formula  symmetry  functional  result
GeVTe3  P-1  r2SCAN+rVV10  mean Bader charge (Ge) 0.31 e; mean Bader charge (V) 1.19 e; mean Bader charge (Te) -0.50 e
YBi3Cr4O12  Pm  r2SCAN+U  mean Bader charge (Y) 2.25 e; mean Bader charge (Bi) 1.97 e; mean Bader charge (Cr) 1.86 e; mean Bader charge (O) -1.30 e
BiCuO2  R-3m  DFT (r2SCAN)  mean Bader charge (Bi) 1.94 e; mean Bader charge (Cu) 0.57 e; mean Bader charge (O) -1.25 e
SnPb2F8  C2/m, monoclinic  DFT (r2SCAN)  mean Bader charge (Pb) 1.66 e; mean Bader charge (Sn) 2.84 e; mean Bader charge (F) -0.77 e
Au6Sr2Si3  P-62m, hexagonal  DFT (r2SCAN)  mean Bader charge (Sr) 1.45 e; mean Bader charge (Au) -0.77 e; mean Bader charge (Si) 0.58 e
Hf4ScN5  I4/m, tetragonal  DFT (r2SCAN)  mean Bader charge (Sc) 1.74 e; mean Bader charge (Hf) 2.07 e; mean Bader charge (N) -2.00 e
parkerite-type Bi2Ni3Se2  -  DFT (r2SCAN)  mean Bader charge (Ni) 0.06 e; mean Bader charge (Bi) 0.43 e; mean Bader charge (Se) -0.53 e
C8H12N12  P21/c  r2SCAN+rVV10  mean Bader charge (C) 0.53 e; mean Bader charge (H) 0.07 e; mean Bader charge (N) -0.43 e